Computed values

r2SCAN+rVV10 gives the 180° wall between polar domains on the (11-20) plane of wurtzite Al0.667Mg0.167Hf0.167N (armchair domain wall, single random-alloy snapshot (240 sites)) an average length of the bonds formed by Al within a ferroelectric domain of 1.909 angstrom, an average length of the bonds formed by Mg within a ferroelectric domain of 2.060 angstrom, an average length of the bonds formed by Hf within a ferroelectric domain of 2.042 angstrom, an avg. Al bond length, DW region of 1.904 angstrom, an avg. Mg bond length, DW region of 2.055 angstrom and an avg. Hf bond length, DW region of 2.046 angstrom.